When a defect pair of a Si-for-Ga substitution and a Te-for-P substitution (SiGa–TeP) in GaP (q = +1, S = 1/2, approximately C_3v symmetry) is calculated with DD-PBE0 on HSE06 geometries (remark: this charge is never the stable one), the total spin population on the Ga atoms is 0.29 electrons, the total spin population on the P atoms is 0.28 electrons, the total spin population on the Si atoms is 0.39 electrons and the total spin population on the Te atoms is 0.03 electrons. When Ga on Hf's site next to W on Hf's site in HfZrO4 in Pc (polar orthorhombic phase, Hf and Zr in alternate (001) planes, charge 0, spin 1/2, about C1 symmetry) is calculated with DD-PBE0 on HSE06 geometries, the total spin population on the Ga atoms is 0.00 electrons, the total spin population on the Hf atoms is 0.01 electrons, the total spin population on the O atoms is 0.21 electrons, the total spin population on the W atoms is 0.74 electrons and the total spin population on the Zr atoms is 0.04 electrons. When a defect pair of a Sn-for-Ga substitution and a Ga vacancy (SnGa–VGa) in β-Ga2O3 in C2/m, #12 (q = -1, S = 1/2, at the Ga site with 4 O neighbors (avg. 1.84 Å) and the Ga site with 4 O neighbors (avg. 1.84 Å), approximately Cs symmetry) is calculated with r2SCAN on HSE06 geometries (remark: this charge is never the stable one), the total spin population on the Ga atoms is -0.02 electrons, the total spin population on the O atoms is 1.02 electrons and the total spin population on the Sn atoms is 0.00 electrons. We ran DD-PBE0 on HSE06 geometries on a defect pair of a Ga-for-In substitution and a N-for-O substitution (GaIn–NO) in c-In2O3 (charge state +3, S = 1, In site with 6 O neighbors at 2.19 Å on average, approximate C1 symmetry) (remark: the ground state is unsure) and found that its total spin population on the Ga atoms is 0.04 electrons, its total spin population on the In atoms is 0.03 electrons, its total spin population on the N atoms is 1.16 electrons and its total spin population on the O atoms is 0.77 electrons. We ran DFT-HSE06 on a defect pair of a Mn-for-Ga substitution and a H interstitial (Mn_{Ga}–H_{i}) in GaN (q = 0, S = 5/2, approximately C_3v symmetry) and found that its total spin population on the Ga atoms is 0.10 electrons, its total spin population on the H atoms is 0.11 electrons, its total spin population on the Mn atoms is 4.41 electrons and its total spin population on the N atoms is 0.38 electrons. When a defect pair of a Hf-for-In substitution and antisite Zn on the Ga sublattice (HfIn–ZnGa) in GaInO4Zn in P2/m, #10 (row-ordered Ga/Zn, charge state +1, S = 1/2, at the In site coordinated by 6 O (average distance 2.19 Å), approximately Cs symmetry) is calculated with r2SCAN on HSE06 geometries, the total spin population on the Ga atoms is -0.01 electrons, the total spin population on the Hf atoms is 0.00 electrons, the total spin population on the In atoms is 0.00 electrons, the total spin population on the O atoms is 0.98 electrons and the total spin population on the Zn atoms is 0.04 electrons. We ran r2SCAN on HSE06 geometries on Ga on Ge's site next to a vacancy of O in rutile GeO2 in P42/mnm (charge 0, spin 1/2, about Cs symmetry) (remark: this charge is never the stable one) and found that its total spin population on the Ga atoms is 0.07 electrons, its total spin population on the Ge atoms is 0.48 electrons and its total spin population on the O atoms is 0.44 electrons. We ran r2SCAN on HSE06 geometries on a defect pair of a Ga-for-Zr substitution and an O vacancy (GaZr–VO) in monoclinic O2Zr (charge state +2, total spin 1/2, O site with CN = 3 (avg. O–Zr 2.09 Å), point group ≈ C1) and found that its total spin population on the Ga atoms is -0.01 electrons, its total spin population on the O atoms is 1.03 electrons and its total spin population on the Zr atoms is -0.02 electrons. When Ga on Mg's site next to Sc on Mg's site in MgO in Fm-3m (charge +1, spin 1/2, about C2v symmetry) is calculated with PBEsol on HSE06 geometries (remark: this charge is never the stable one), the total spin population on the Ga atoms is 0.34 electrons, the total spin population on the Mg atoms is 0.13 electrons, the total spin population on the O atoms is 0.53 electrons and the total spin population on the Sc atoms is 0.00 electrons.